When an Al dangling bond backed by three N, with the Al replaced by Zn, near the Si₃N₄/polar Al₀.₂₅Ga₀.₇₅N interfaces (0.7 Å into the Al0.25Ga0.75N from interface 1, the metal face, (0001), of Al0.25Ga0.75N against Si3N4) is calculated with HSE (remark: one site in one model; shallow levels aren't counted), the q (E_VBM ≤ EF ≤ E_CBM, Al₀.₂₅Ga₀.₇₅N) is 0.00 e.
When an O vacancy with added 2 F near the interface of Al2O3 on Al0.25Ga0.75N(0001) (0.8 Å into the amorphous Al2O3 from interface 1, the Ga face, (0001), of Al0.25Ga0.75N against Al2O3) is calculated with HSE (remark: one site in one model; shallow levels aren't counted), the q (E_VBM ≤ EF ≤ E_CBM, Al₀.₂₅Ga₀.₇₅N) is 0.00 e.